Computed values

According to r²SCAN+rVV10//rev-vdW-DF2, the decomposition of surface-bound CHCOH to surface-bound CCOH and hydrogen adatom on Ru(10-11) (remark: not checked against measurements) has a reaction energy relative to isolated adsorbed species, without coadsorbate interactions of -0.29 eV.

According to r²SCAN+rVV10, the reaction HfCp(OMe)3 → C8H13HfO3* + H* (by C-H scission, with the H going to the surface's N; HfCp(OMe)3 = (cyclopentadienyl)trimethoxohafnium) on TiN(100) (clean surface) (1.16 nm² periodic slab model) (remark: not checked against measurements) has a ΔE_rxn (separated reactants → adsorbed products) of -2.30 eV.

According to optB88-vdW//rev-vdW-DF2, the decomposition of surface-bound RhH(PF3) to surface-bound Rh(PF3) and hydrogen adatom on Rh(111) (remark: this method puts whole depositions too far uphill; a ligand is bound by another atom than usual) has a reaction energy relative to isolated adsorbed species, without coadsorbate interactions of 0.19 eV.

At the optB88-vdW//r²SCAN+rVV10 level, the reaction [C2H3O2]* + MoCl5 → Cl* + [C2H3O2]MoCl4 at a full inhibitor layer of acetic acid (bound by AcOH + OH* → C2H3O2* + H2O; 3.4 per nm²) on amorphous SiO2 film surface with an areal OH density of 4.1/nm² (1.45 nm² periodic slab model) (remark: not checked against measurements; one patch of a glass that a learned potential made; the slab has a lower form) shows a ΔE_rxn (separated reactants → adsorbed products) of -1.08 eV and a reaction energy including product desorption, relative to the separated reactants of 0.03 eV.

According to RPBE//rev-vdW-DF2, the step with initial state cyclo[C(CH3)(O)CHCHCHCH]* and final state CH3C(O)CHCHCHCH* on Ir (211) (remark: not checked against measurements) has a reaction energy relative to isolated adsorbed species, without coadsorbate interactions of 0.02 eV.

According to r²SCAN+rVV10//rev-vdW-DF2, the reaction Zn(C2H5)* + MoF5* → Zn(C2H5)F* + MoF4* on Mo(110) (remark: this method puts whole depositions too far uphill) has a reaction energy relative to isolated adsorbed species, without coadsorbate interactions of -0.21 eV.

According to RPBE//rev-vdW-DF2, CH3CH2CH2CH_ads → CH3CH2CH2C_ads + H_ads on silicon-terminated Mo3Si(110) (remark: not checked against measurements) has a reaction energy relative to isolated adsorbed species, without coadsorbate interactions of 0.35 eV.

According to r²SCAN+rVV10, the reaction NH2* + H* → NH3(g) (recombinative desorption) at two neighbouring top atoms (Ga-NH2 and Ga-H) on otherwise H-covered GaN(0001) surface at −3.0% biaxial in-plane strain (0.75 ML H coverage, 0.99 nm² surface cell) (remark: not checked against measurements; the surface rearranged as it relaxed) has a ΔE_rxn (separated products) of 2.99 eV, a surface reaction energy excluding product desorption of 1.36 eV and a desorption energy E_des (gaseous product) of 1.63 eV.

According to r²SCAN+rVV10//rev-vdW-DF2, the reaction Ti(CH3CH(CH3)O)4* + H* → Ti(CH3CH(CH3)O)3* + CH3CH(CH3)OH* on Si-terminated C54-TiSi2(111) (remark: this method puts whole depositions too far uphill) has a reaction energy relative to isolated adsorbed species, without coadsorbate interactions of 0.85 eV.

At the ωB97M-V//r²SCAN+rVV10 level, the reaction NH2* + butanal → N=C4H8* + H2O on a-Si3N4 slab terminated by NH2 (4.3 nm⁻²) and NH (4.3 nm⁻²) (1.16 nm² periodic slab model) (remark: not checked against measurements; its edge-sharing tetrahedra may be unusually reactive; one patch of a glass that a learned potential made; the slab has a lower form) shows a ΔE_rxn (separated reactants → adsorbed products) of -0.48 eV, a reaction energy including product desorption, relative to the separated reactants of 0.07 eV and a desorption energy E_des of the gas-phase product of 0.55 eV.

According to rev-vdW-DF2, the reaction SiClOC(CH3)(CHC(CH3)(O))* → SiOC(CH3)(CHC(CH3)(O))* + Cl* on Si-terminated PtSi(011) (axes b < a < c) (remark: not checked against measurements) has a reaction energy relative to isolated adsorbed species, without coadsorbate interactions of 0.00 eV.

According to r²SCAN+rVV10//rev-vdW-DF2, NH* → H* + N* on Si-terminated NiSi2(111) (remark: not checked against measurements) has a reaction energy relative to isolated adsorbed species, without coadsorbate interactions of 0.76 eV.

At the HSE06-D3(BJ)//r²SCAN+rVV10 level, the reaction HBpin → B(pin)* + H* (HBpin = pinacolborane) on amorphous Al2O3 with 7.2 OH per nm² (1.11 nm² cell) (remark: not checked against measurements; one patch of a glass that a learned potential made; the product is barely a minimum; the slab has a lower form) shows a ΔE_rxn (separated reactants → adsorbed products) of -0.51 eV.

According to HSE06-D3(BJ)//r²SCAN+rVV10, the reaction AsH3 → AsH2* + H* on amorphous HfO2 with 6.7 OH per nm² (1.19 nm² cell) (remark: not checked against measurements; one patch of a glass that a learned potential made) has a ΔE_rxn (separated reactants → adsorbed products) of 1.22 eV.

According to optB88-vdW//r²SCAN+rVV10, the reaction O-H* + MoOF4 → O-MoOF3* + HF on hydroxylated (-111) surface of monoclinic ZrO2, with 4.5 bridging OH groups per nm² (1.33 nm² periodic slab model) (remark: not checked against measurements; other bonds change too) has a reaction energy including product desorption, relative to the separated reactants of -2.02 eV and a desorption energy E_des of the gas-phase product of 0.84 eV.

According to r²SCAN+rVV10//rev-vdW-DF2, the reaction CH3C(O)CCCH2* → CH3CCCCH2* + O* on Ru/Si-terminated CsCl-type RuSi(110) (remark: not checked against measurements) has a reaction energy relative to isolated adsorbed species, without coadsorbate interactions of 0.35 eV.

According to RPBE//rev-vdW-DF2, Al(N(CH3)2)3 + IrF6 → Al(N(CH3)2)3F + IrF5 (all species adsorbed, IrAl(110), Al/Ir termination) (remark: this method puts whole depositions too far uphill; the surface itself rearranges) has a reaction energy relative to isolated adsorbed species, without coadsorbate interactions of -2.24 eV.

According to optB88-vdW//rev-vdW-DF2, the reaction Ni(tmeda)(CH3)Cl* + H* → Ni(tmeda)Cl* + CH4* on Al/Ni-terminated NiAl(110) (tmeda: tetramethylethylenediamine) (remark: this method puts whole depositions too far uphill; a bond is so stretched that an adsorbate may be little more than its pieces) has a reaction energy relative to isolated adsorbed species, without coadsorbate interactions of -1.34 eV.

According to rev-vdW-DF2, the reaction CH3NHCH2* → CH3NHCH* + H* on Ni-terminated δ-Ni2Si(100) (axes b < a < c) (remark: not checked against measurements) has a reaction energy relative to isolated adsorbed species, without coadsorbate interactions of 0.32 eV.

According to r²SCAN+rVV10, the reaction [S]* + HfCpCl3 → Cl* + [S]Hf(C5H5)Cl2* (HfCpCl3 = trichloro(cyclopentadienyl)hafnium) at a full inhibitor layer of butanethiol (bound by BuSH → C4H9* + S* + ½ H2; 2.7 per nm²) on bare W(110) (1.48 nm² cell) (remark: not checked against measurements; the separated products may be too high) has a reaction energy including product desorption, relative to the separated reactants of 3.92 eV.

According to RPBE//rev-vdW-DF2, the AlClI* → AlI* + Cl* step on the Al-terminated γ-TiAl(110) slab (remark: this method puts whole depositions too far uphill) has a reaction energy relative to isolated adsorbed species, without coadsorbate interactions of 0.22 eV.

According to r²SCAN+rVV10//rev-vdW-DF2, cyclo[CH2CH2CH2CHCH]* -> cyclo[CH2CH2CHCHCH]* + H* on Al-terminated Al3Ti(110) (remark: not checked against measurements) has a reaction energy relative to isolated adsorbed species, without coadsorbate interactions of 0.26 eV.

At the r²SCAN+rVV10//rev-vdW-DF2 level, SiBrCl2* → SiCl2* + Br* on the Si-terminated tetragonal MoSi2(112) surface (remark: not checked against measurements) shows a reaction energy relative to isolated adsorbed species, without coadsorbate interactions of -0.40 eV.

According to r²SCAN+rVV10//rev-vdW-DF2, the reaction Rh(CH3CH(CH2)CH3)F3* → Rh(CH3CH(CH2)CH3)F2* + F* on Al/Rh-terminated RhAl(110) (remark: this method puts whole depositions too far uphill) has a reaction energy relative to isolated adsorbed species, without coadsorbate interactions of -0.06 eV.

At the rev-vdW-DF2//r²SCAN+rVV10 level, the etch step HCl(g) → Cl (on 4 Ni) + H (on 2 Ni) (HCl breaking its H-Cl bond) on bare nickel (100) facet (in-plane supercell area: 0.96 nm2) (remark: not checked against measurements) shows a reaction energy from the separated reactants to the product of -2.06 eV.

According to rev-vdW-DF2, the reaction RhF6* + SiCl3* → RhF5* + SiCl3F* on Si-terminated MnP-type RhSi(011) (axes b < a < c) (remark: this method puts whole depositions too far uphill) has a reaction energy relative to isolated adsorbed species, without coadsorbate interactions of -1.61 eV.

According to ωB97M-V//r²SCAN+rVV10 with a CCSD(T) cluster correction, the reaction GeH2* → Ge* + H2(g) (elimination from an adsorbed fragment; the group's H leaves with one of its own H atoms) bridging neighbouring atoms of two dimers in one row (Ge and Ge) on otherwise hydrogen-covered silicon (001)-(2×1) surface with a germanium top layer (2.36 nm² simulation cell) (remark: not checked against measurements) has a ΔE_rxn (separated products) of 0.61 eV, a surface reaction energy excluding product desorption of 0.58 eV and a desorption energy E_des (gaseous product) of 0.03 eV.

According to HSE06-D3(BJ)//r²SCAN+rVV10, the reaction [C6H5N]H* + Ru(EtCp)2 → [C6H5N]Ru(EtCp)* + EtCpH (Ru(EtCp)2 = bis(ethylcyclopentadienyl)ruthenium) at a full inhibitor layer of aniline (bound by aniline + OH* → C6H6N* + H2O; 3.9 per nm²) on amorphous Ta2O5 film surface with an areal OH density of 4.7/nm² (1.27 nm² periodic slab model) (remark: not checked against measurements; one patch of a glass that a learned potential made; the separated products may be too high; the slab has a lower form) has a reaction energy including product desorption, relative to the separated reactants of 2.24 eV.

According to rev-vdW-DF2//r²SCAN+rVV10, the etch step (*Ge)2(*SiCl)SiCl + Cl(g) → (*Ge)2SiCl2 + *SiCl• (Cl• breaking the Si-Si dimer bond; Ge in place of two of the site's Si neighbours) on Cl-terminated Si(100)-(2×1), one Cl per dimer atom (in-plane supercell area: 1.18 nm2) (remark: not checked against measurements; other bonds change too; without the halogen atom's spin-orbit coupling) has a reaction energy from the separated reactants to the product of -1.55 eV.